Calculated properties

According to DD-PBE0 on HSE06 geometries, a complex of Si substituting for Hf and Si substituting for Hf in ordered Hf$_{0.5}$Zr$_{0.5}$O$_2$ (space group Pc) (polar orthorhombic phase, Hf and Zr in alternate (001) planes, charge +1, spin 1/2, about C1 symmetry, nucleus: Zr with 7 O at 2.04 to 2.33 Å, 2.33 Å from the atom with the most spin) (remark: a lower, rearranged state exists) has a quadrupole coupling eQVzz/h of ⁹¹Zr of -36.3 MHz and a net spin on the atom (in its Voronoi cell) of -0.006 electrons.

According to r2SCAN, a vacancy of Sc next to interstitial H in cubic Sc2O3 (space group Ia-3) (charge 0, on the Sc site with 6 O at 2.08 to 2.16 Å) (remark: such values missed their lab check) has an initial-state O 1s binding-energy shift from the perfect crystal (one atom 3.7 Å from the defect's centre, the higher in value of 2 sorts there) of 0.03 eV and an initial-state O 1s binding-energy shift from the perfect crystal (one atom 4.8 Å from the defect's centre) of 2.79 eV.

According to HSE06, H-decorated N_Si near the interface of SiO$_2$ on Si(001), interface model 2 (d$_{int}$ = 8.3 Å (in Si, from interface #1)) (remark: one site in one model; the passivant doesn't stay bonded at the defect) has a net spin moment (charge state 0) of 0.00 μB.

At the r²SCAN+rVV10 level, P42/nmc Hf$_{0.5}$Zr$_{0.5}$O$_2$ containing 3.12 cation% Sr, compensating O vacancies on 1.56% and further uncompensated O vacancies on 3.12% of the O sites (fully relaxed, single Zr$_{16}$Hf$_{15}$SrO$_{61}$ SQS) (remark: not checked against measurements; the tetragonal cell is distorted, and is tetragonal only on average) shows a mean optical permittivity of 5.30.

At the r²SCAN on HSE06 geometries level, a complex of Ga substituting for Al and Ga substituting for Al in α-Al$_2$O$_3$ (space group R$\bar{3}$c) (charge +1, spin 1/2, about C1 symmetry, nucleus: Al with 6 O at 1.85 to 1.97 Å, 3.31 Å from the atom with the most spin) (remark: the isotropic part lacks core polarization) shows an isotropic ²⁷Al hyperfine coupling a of -8.15 MHz and an axial ²⁷Al hyperfine coupling b (A∥ = a + 2b) of 0.57 MHz.

At the PBEsol level, the band of the symmetric N-C stretch of CH3 bonded to N (3 modes per cell) at the reacting site after the step N-H* + Hf(NMe2)4 → N-Hf(NMe2)3* + HNMe2 on β-Si3N4(0001) with 6.0 NH2 and 6.0 NH per nm² (1.5 nm² cell) (remark: not checked against measurements; the product may have lower forms) shows an infrared intensity (per cell, field normal to the surface) of 17 km/mol.

According to rev-vdW-DF2, adsorbed Zn cluster of size n = 6 on an isolated MoS$_2$ monolayer with a 1/16 fraction of S vacancies in its top S plane (unreacted with the surface) (remark: the same calculation in r2SCAN+rVV10 missed its lab check; only one of the forms has an atom in the vacancy; a larger cell may hold a lower, longer shape) has an energy of the heaped or upright form less the flat-lying form of -0.73 eV.

At the r²SCAN on PBEsol geometries level, randomly placed Mo atoms on Hf sites in HfN (space group Fm-3m) (12.0 per 100 lattice sites, or 24% of the Hf sites) shows a rough share of the projected density of states at the Fermi level (on Hf) of 45 %, a rough share of the projected density of states at the Fermi level (on N) of 14 % and a rough share of the projected density of states at the Fermi level (on Mo) of 41 %.

According to r²SCAN on rescaled PBEsol geometries, cleavage along a (0001) plane doped with Pt at Co sites in Co (space group P6$_3$/mmc) (Pt areal density 4.78 nm⁻², i.e. 1 per 4 in-plane primitive cells, uncharged cell, interlayer spacing 1.98 Å at the cut) (remark: not checked against measurements) has a change in the rigid work of separation per Pt atom (from the pure crystal's) of -0.54 eV, a peak traction (in rigid separation, estimated at PBEsol's peak opening) of 31.5 GPa and a relative change in the peak traction (from the pure crystal's, estimated at PBEsol's peak opening) of -9.1 %.

According to PBEsol on HSE06 geometries, a complex of a substitutional Bi dopant and the N interstitial in c-Si (charge state +1, total spin 1/2, point group approx. Cs) (remark: sensitive to the k-mesh) has a net spin on all the Bi atoms of 0.05 electrons, a net spin on all the N atoms of 0.02 electrons and a net spin on all the Si atoms of 0.93 electrons.

According to r2SCAN, P trapped at a vacancy of W in WC (space group P-6m2) (P next to 3 C and 1 W, including the vacancy's formation, P taken from P2 gas, removed W referred to the pure element) (remark: not checked against measurements) has a solution energy (without zero-point energy) of 4.73 eV and a solution energy (with zero-point energy) of 4.76 eV.

At the r²SCAN+rVV10 level, antipolar orthorhombic (Pbca) Hf$_{0.5}$Zr$_{0.5}$O$_2$ doped with 12.5 cat.% Ti (polar-phase (111) in-plane lattice, ε$_∥$ = +2%, this phase in its lowest-energy epitaxial orientation, single quasirandom Hf$_{14}$Zr$_{14}$Ti$_4$O$_{64}$ supercell) shows a volume per cation site of 33.44 Å³ and a mean in-plane stress (positive if tensile) of 8.4 GPa.

At the HSE06 on r²SCAN geometries level, a Zn atom (bonded to 4 O; 2.88 Å from the defect) at interstitial H (charge -1; as H on metal; nearest metals Zn at 1.6 Å, In at 1.8 Å, Zn at 2.4 Å, Zn at 2.9 Å and Zn at 3.1 Å) in amorphous In-Zn-O with In:Zn = 1:2 (remark: such values missed their lab check; a learned potential made the glass; usually not the lowest form at this charge) shows a quadrupole coupling C_Q of ⁶⁷Zn of 25.8 MHz.

At the rev-vdW-DF2 level, an ordered monolayer of the amine C6H7N (R-NH2 → RNH2*, R = phenyl) on clean platinum (111) surface (grafting density 4.28 molecules/nm², 2 per simulation cell) (remark: this kind of calculation missed its lab check; such changes were mostly too negative; not every molecule is bonded to the surface) shows a change in work function on coating of -2.03 eV.

According to RPBE ΔSCF on r²SCAN+rVV10 geometries, a surface Ti atom (bonded to H and 8 Si; level with the adsorbate-free surface's top heavy atom) beside intact adsorbed SiH3Cl on pristine C54 TiSi$_2$(001) (adsorbed at an areal density of 0.64/nm²) (remark: its lab check passed, but had no case like this; the thin slab distorts; the surface is metastable, as it has a lower form; at best metastable, as a reacted form is lower) has a core-level Ti 2p3/2 binding-energy shift (relative to the substrate's own line) of 0.54 eV.

At the ωB97M-V//r²SCAN+rVV10 with a CCSD(T) cluster correction level, the reaction SiH4(g) + H* → SiH3* + H2(g) (exchange with a surface group; the molecule's Si atom gives one of its own H atoms to the leaving group, and takes the surface's) at a surface Si atom on H-covered 4H-SiC(0001) (0.98 nm² cell) (remark: not checked against measurements; the path's product lies well above the lowest) shows a reaction energy (from the separated reactants to the separated products) of 1.94 eV, a reaction energy (from the separated reactants to the adsorbed products, before desorption) of 1.89 eV and a desorption energy of the gaseous product of 0.05 eV.

According to r2SCAN, vacancy-assisted Bi migration in VN (vanadium nitride) (space group P$\bar{6}$m2) (replacing vanadium, with a vanadium-site vacancy as its partner) (remark: this method missed its lab check; a structure wasn't relaxed in its final electronic state) has an activation energy of diffusion at a fixed vacancy concentration of 1.87 eV.

According to r²SCAN+rVV10, the etch step (*GeH)(*Si)2Si(OH) + HF(g) + H2O(g) → (*GeH)(*Si)SiF(OH) + *SiH + H2O(g) (HF breaking the Si-Si back bond, with H2O as the proton's relay) on slab of Si$_{0.5}$Ge$_{0.5}$(100) with OH and H bonded to the Si and Ge atoms of each dimer, respectively, on alternating sides of the row (reactant geometry at Si: r(Si–O) = 1.66, r(Si–Si) = 2.35 and 2.36, r(Si–Ge) = 2.47 Å, scissile bond 2.35 Å, A$_{cell}$ = 1.22 nm²) (remark: one random arrangement of the alloy; other bonds change too) has a zero-point correction to the activation barrier (from the adsorbed state) of -0.13 eV, a zero-point correction to the transition-state energy (relative to the separated reactants) of 0.06 eV and a zero-point correction to the reaction energy (from the separated reactants to the separated products) of 0.03 eV.

According to PBEsol, Pca2_1 ZrO$_2$:(La,Sc) with 6.25% La and 6.25% Sc on the cation sublattice and 3.12% charge-compensating V_O on the O sublattice (stress-free cell, one SQS of composition Zr$_{28}$La$_2$Sc$_2$O$_{62}$, uniform +P to -P reversal, polar ↔ spacer layers) (remark: the same calculation in r2SCAN+rVV10 missed its lab check; a more distorted form of the stress-free polar phase is lower; includes an atom's hop to another site; real films switch at far lower fields) has an intrinsic coercive field from the path's steepest slope (forward) of 7.0 MV/cm and an intrinsic coercive field from the path's steepest slope (backward) of 5.1 MV/cm.

At the r²SCAN molecular dynamics level, a primary knock-on gallium atom in ordered In$_{0.5}$Ga$_{0.5}$As (CuAu-type ordered zincblende, As_4 first-neighbour shell, 144 atoms, T = 0 K, direction about 3° from [$\bar{1}$$\bar{1}$$\bar{1}$] and 68° to the closest bond, passing 2.2 Å from the In atom 3.5 Å ahead) shows a farthest excursion of the struck atom (after a recoil of 6.91 eV) of 3.31 Å, a farthest excursion of the struck atom (after a recoil of 7.57 eV) of 4.16 Å and a farthest excursion of the struck atom (after a recoil of 8.29 eV) of 5.10 Å.

According to vdW-DF2, trimethylchlorosilane (TMCS) adsorbed on clean Ag(111) (molecular adsorption, coverage 0.87 nm⁻²) (remark: the same calculation in r2SCAN+rVV10 missed its lab check) has an adsorption energy (negative if bound) of -0.37 eV.

At the rev-vdW-DF2//r²SCAN+rVV10 level, the removal of one surface atom as GeCl2(g) on Ge(111):Cl with one Cl on every top-layer Ge atom, plus 4.8 adsorbed Cl per nm² (1.25 nm² slab cell) (remark: not checked against measurements; a rebuilt layer, which a real surface needn't reach; an upper bound) shows a removal energy (at the easiest site found, with any ligands taken from the surface) of 1.22 eV.

At the r2SCAN level, Si on In's site next to a vacancy of P in zinc-blende InP (space group F-43m) (charge +1, Cs symmetry) shows a mean distance from Si to 3 P neighbours (for the defect's Si, 64-site cell, one k-point) of 2.282 Å and a net spin moment of 1 μB.

According to r2SCAN, a free-standing 1.12 nm thick (101) film of CuAl2 (space group I4/mcm) (18 atomic layers, both faces Al-terminated and cut 0.34 Å above the next Cu layer, with 4.3 Cl atoms/nm² adsorbed in an ordered layer on the top face) has a height of Cl above the film's highest atom of 1.85 Å, a shortest distance from adsorbed Cl to Al of 2.18 Å and a shortest distance from adsorbed Cl to Cu of 2.50 Å.